amorphous In-Ga oxide (In:Ga = 1:5), O atom (bonded to 3 Ga; 3.58 Å from the defect) at interstitial H (charge -1; as H on metal; nearest metals Ga at 1.6 Å, Ga at 2.6 Å, Ga at 3.1 Å, Ga at 3.2 Å and Ga at 3.3 Å) by HSE06 on r2SCAN geometries (remark: such values missed their lab check; a learned potential made the glass; usually not the lowest form at this charge) → C_Q(¹⁷O) 5.95 MHz
In<sub>2</sub>O<sub>3</sub> (amorphous), O atom (bonded to 4 In at 2.11 to 2.24 Å), melt-quench model no. 2, without defects by HSE06 on r2SCAN geometries (remark: such values missed their lab check; a learned potential made the glass) → C_Q(¹⁷O) 2.71 MHz
Si atom adsorbed on Si–V-terminated C40-VSi<sub>2</sub>(0001), bulk-truncated surface by PBEsol (remark: the same calculation in r2SCAN missed its lab check on pure metals' adatoms; uses lower magnetic states in which it wasn't relaxed; this ideal face wouldn't be stable in equilibrium; the path runs obliquely to this direction) → migration energy barrier ΔE<sub>m</sub> for the slower of two perpendicular axes in the surface plane 0.63 eV, activation energy of diffusion, formation plus migration (along the slower of two perpendicular surface axes, stoichiometric crystal at 300 °C) 0.91 eV, hopping barrier in the faster of two perpendicular in-plane directions 0.63 eV, activation energy of diffusion, formation plus migration (along the faster of two perpendicular surface axes, stoichiometric crystal at 300 °C) 0.91 eV
otherwise H-terminated Si(001)-(2×1) with rebonded SB steps, reaction AsH3(g) → AsH2* + H* (dissociative adsorption) at the two atoms of the upper terrace's last dimer (bare Si and bare Si), periodic surface cell, 4.73 nm² by RPBE//r2SCAN+rVV10 (remark: r2SCAN+rVV10 missed its lab check on barriers) → activation barrier from the adsorbed state 0.43 eV, apparent activation energy (TS relative to the separated reactants) 0.16 eV, barrier for the reverse reaction 2.16 eV
freestanding ZrO<sub>2</sub> membrane with (110) faces and 8 cation layers, derived from the monoclinic P21/c polymorph, each face with 3 extra O in peroxide form per 39 Å² surface cell by r2SCAN+rVV10 (remark: not checked against measurements; rough) → E(triplet) − E(singlet) 3.3 eV
gaseous Si(OEt)4 by PBE0-D3(BJ) → Si-O internuclear separation (center-ligand) 1.626 Å, intrinsic atomic orbital (IAO) charge of the central Si atom 1.79 e, QTAIM charge on the central Si 3.27 e
the aqueous cleavage of the Si-N bond of SiH-NH at a corner of the cage Si4(NH)6, whose other corners bear H (a cluster model of silicon nitride) by HF, 3 further explicit waters, etchant at 1 mol/L, an alternative to the lowest path found, direct path with no adduct by PBE0-D3(BJ)/SMD//B3LYP-D4 (remark: this method missed its lab check; the vibrations don't confirm a saddle; ωB97M-V's Si-N barriers are far below those from measured etch rates) → Gibbs free energy of activation ΔG‡ at 25 °C for the greatest climb from the reactants or any previously reached minimum 19.9 kJ/mol
sublimation Ti2(C6H15NSi)2(NMe2)4(s) → Ti2(C6H15NSi)2(NMe2)4(g) (C6H15NSi has SMILES CC[Si]([N-2])(CC)CC), molecular solid, P21/c, 2 f.u. per primitive cell by rev-vdW-DF2 (remark: this method missed its lab check on differences between like compounds; this functional's sublimation energies depend on the pseudopotentials) → magnitude of the static lattice energy (vibrations neglected) 150.9 kJ/mol, enthalpy of sublimation at 298 K 149.2 kJ/mol, E(unrelaxed isolated molecule) − E(crystal per molecule) 161.6 kJ/mol, negative of the intramolecular strain energy in the crystal -10.7 kJ/mol
Ru(0001) clean surface, reaction Ru(dmbd)(CO)3 → C9H9O3Ru* + H* (dissociative adsorption; dmbd = 2,3-dimethylbutadiene), periodic surface cell, 1.01 nm² by rev-vdW-DF2//r2SCAN+rVV10 (remark: not checked against measurements) → E<sub>ads</sub> before reaction (negative = bound) -3.37 eV
bare anatase TiO2(001), etch step CHF3(g) → CF2 (near the surface, with no covalent bond to it) + F (on 1 Ti) + H (on 1 O) (CHF3 breaking its C-F bond), 1.28 nm² cell by rev-vdW-DF2//r2SCAN+rVV10 (remark: not checked against measurements; a higher saddle may lie on the way; the saddle covers only a later part of the step; the saddle covers only part of the step) → reverse activation barrier, E<sub>a</sub>,rev 0.14 eV
gaseous GaCl(Me-amd), name: chloro(N,N'-dimethylacetamidinato)gallium by ωB97M-V//ωB97X-D3(BJ) (remark: not checked against measurements) → adiabatic electron affinity EA_ad 1.90 eV
InGaZnO<sub>4</sub> (amorphous), O atom (bonded to 1 In and 2 Ga; 3.23 Å from the defect) at an O vacancy holding two H (charge +2; as one H on metal and a hydroxyl; the missing O was bonded to 3 In and 1 Zn; nearest metals In at 1.8 Å, Zn at 2.0 Å, In at 2.4 Å, In at 2.6 Å and Ga at 3.5 Å) by r2SCAN (remark: such values missed their lab check; a learned potential made the glass; includes a lasting rearrangement of the glass) → C_Q(¹⁷O) 4.11 MHz, η (EFG) 0.33